Calculated properties

Calculations on the S(Se) defect (site 4 of 5) in In₂Se₅ (P1, triclinic) (sublattice concentration 1/20) with HSE06+D3(BJ) (remark: doubtful: it includes the strain energy of another functional's geometry) yield a substitution energy of -0.10 eV.
Calculations on AsIn₅N₂Sb₂ (Cm, monoclinic) with N12 (remark: doubtful: it includes the strain energy of another functional's geometry) yield a formation energy of 0.21 eV per atom.
Calculations on the Bi(Sb) defect in Sb₃SeZr₅ (P6₃/mcm, hexagonal) (sublattice concentration 1/12) with DFT (LDA) yield a density of states within about 0.4 eV of the Fermi level of 0.606 states/eV per atom.
With DFT-r2SCAN, we obtain for the V(Ni)[0] defect (10-fold site) in LaNb₂Ni₉ (C2/m, monoclinic) (simulation box of 36 atoms) a density of states within about 0.4 eV of the Fermi level of 1.071 states/eV per atom.
With HSE06+D3(BJ), we obtain for stibnite (antimony trisulfide) a calculated band gap of 1.83 eV. When Sb2S3 (Pnma) is measured, the band gap is 1.7 eV (antimonite).
With DFT-PBEsol, we obtain for the Cr(Fe) defect in EuFe₂Si₂ (I4/mmm, tetragonal) (sublattice concentration 1/10) a substitution energy of 1.07 eV.
With DFT-HSE06, we obtain for O₆UV₂ (P-31m, trigonal) (remark: doubtful) a density of states within about 0.2 eV of the Fermi level of 0.395 states/eV per atom and a spin polarisation near the Fermi level of 100 %.
With DFT-r2SCAN, we obtain for ScZn₂Zr (110) (P4/mmm, tetragonal) (d_slab = 9.2 Å) a work function of 3.90 eV.
Calculations on Hf substituting for Co in Co (Fm-3m) (6.25% Hf) with v2-sregTM yield a density of states within about 0.4 eV of the Fermi level of 0.899 states/eV per atom, a spin polarisation near the Fermi level of -69.48 %, a net spin moment of the cell of 24.38 μB and a largest spin moment on one atom of 1.885 μB.
With PBEsol+DMFT, we obtain for Mg3Y3RhAgZn (P-6) a largest lasting moment of a d shell in the paramagnet of 0.009 μB, a largest instantaneous moment of a d shell of 1.146 μB and a mass enhancement of the quasiparticles of 1.005.
With DFT-r2SCAN, we obtain for CNNbTi (110) (I4₁md, tetragonal) (d_slab = 4.6 Å) a surface energy of 3.25 J/m².
With PET-OMat-S (machine-learned potential), we obtain for Ru₄V₃Zn (11-20) (R-3m, rhombohedral) (d_slab = 6.3 Å) a surface energy of 2.37 J/m².